Calculated properties

| formula | space group | method | mean bond length between the As site and its 5 nearest neighbours [Å] |
|---|---|---|---|
| As2 Ba1 In4 | C2/m | r2SCAN | 2.883 |